Calculated properties

[GFN1-xTB (tight binding)] monoclinic ordered In2Al0.5Ga1.5NAs3 in Cm (remark: doubtful: it includes the strain energy of another functional's geometry): E_mix (ref. In2Al2NAs3 and In2Ga2NAs3, both Pmm2) = -11.38 meV atom⁻¹
[PET-OMat-S (machine-learned potential)] orthorhombic In2AlGaNAs3 in Aem2: E_mix (ref. In2Al2NAs3 and In2Ga2NAs3, both Pmm2) = 0.890 meV atom⁻¹